When FeBrCl in P2221 is calculated with r2SCAN meta-GGA, the volume is 28 Å³/atom. We ran r2SCAN meta-GGA on SnAl2GaZr2 in No. 51 and found that its volume is 20 Å³/atom. We ran r2SCAN meta-GGA on SnInO3F in No. 84 and found that its volume is 13 Å³/atom. We ran DFT (PBE) on W3Cs2P3 in No. 187 and found that its volume is 27 Å³/atom. We ran r2SCAN meta-GGA on NaBH3 in No. 12 and found that its volume is 10 Å³/atom. When Be3Co in No. 221 is calculated with DFT (PBE), the volume is 8 Å³/atom. When Cd2Ag3 in No. 164 is calculated with r2SCAN meta-GGA, the volume is 19 Å³/atom. When Al8Fe4Sc in No. 139 is calculated with r2SCAN meta-GGA, the volume is 14 Å³/atom.